Co2Ni3Al2 in C2/m, (100) surface, 7.5 Å film
functional: r2SCAN
remark: doubtful: it includes the strain energy of another functional's geometry
surface formation energy: 2.31 J/m2

Sn4SiGe3 in Pm, neutral Si-on-Ge antisite (next to 1 Si and 3 Sn), 32-atom cell
functional: HISS+SOC
theoretical E<sub>gap</sub> (HOMO-LUMO): 0.131 eV

monoclinic LiAg<sub>5</sub>Sc<sub>2</sub>Bi<sub>4</sub> in C2/m, monoclinic
functional: PBEsol
average distance between Li and its 7 nearest neighbours: 2.867 Å
average distance between Ag and its 7 nearest neighbours: 2.880 Å

tetragonal HfSn<sub>2</sub>GeO<sub>8</sub> in P-4m2, tetragonal, V<sub>O</sub><sup>×</sup> (next to 1 Hf and 2 Sn), supercell of 24 atoms
functional: r²SCAN-L
theoretical largest energy gap near the Fermi level: 1.884 eV
theoretical E<sub>gap</sub> (HOMO-LUMO): 1.884 eV

orthorhombic FeCo<sub>5</sub>Ga<sub>6</sub> (001) in Immm, orthorhombic, 18.1 Å thick
functional: PBEsol
electronic DOS in a window of about ±0.2 eV centered on the Fermi energy: 0.638 states/eV per atom

monoclinic TaW<sub>2</sub>MoAs<sub>6</sub> in Cm, monoclinic, Ta<sub>W</sub><sup>×</sup> (6-fold site), supercell of 30 atoms
functional: MS-PBEl
electronic DOS in a window of about ±0.4 eV centered on the Fermi energy: 0.413 states/eV per atom

Ba2Sr7 in P-31m, neutral Ba vacancy, 27-atom cell
functional: r2SCAN
mean outward relaxation of the nearest neighbours around the defect: -0.045 Å
maximum change in position of a host atom: 0.183 Å

rhombohedral RuCo<sub>2</sub>PtAl<sub>4</sub> in R-3m, rhombohedral, Al<sub>Pt</sub><sup>×</sup>, 32-atom host supercell, chemical potentials taken from the elemental phases
functional: r2SCAN
ΔE<sub>f</sub>: 2.37 eV